DFT results

a free-standing (111) film of 5 cation layers cut from polar orthorhombic (Pca21) ZrO2, polar axis c, with 1 × (NH2⁻ added on the positive face and H⁺ added on the negative face) per 46 Å² cell; one-shot HSE06 on r²SCAN+rVV10 orbitals and geometries (remark: this method missed its lab check; sensitive to the arrangement of H; the k-mesh can miss a band edge); ionisation energy (from the bulk band edge, polarization's positive face): 7.27 eV; ionisation energy (from the bulk band edge, polarization's negative face): 7.21 eV
isolated HfO2(111) slab of 5 cation planes built from the cubic P-43m phase, with 2 × (O replaced by 2 F) on each face per 44 Å² cell; one-shot HSE06 on r²SCAN+rVV10 orbitals and geometries (remark: not checked against measurements; the film left that phase as it relaxed, and what it became depends on the search; the k-mesh can miss a band edge); ionisation energy (mean of both faces): 10.16 eV; electron affinity (mean of both faces): 3.45 eV; calculated band gap (counting any surface states): 6.71 eV
a free-standing (010) film of 8 cation layers cut from polar orthorhombic (Pca21) Hf0.5Zr0.5O2, polar axis c, Hf and Zr in alternate planes, bare; one-shot HSE06 on r²SCAN+rVV10 orbitals and geometries (remark: not checked against measurements; the k-mesh can miss a band edge); ionisation energy (mean of both faces): 8.14 eV; electron affinity (mean of both faces): 2.79 eV; calculated band gap (counting any surface states): 5.35 eV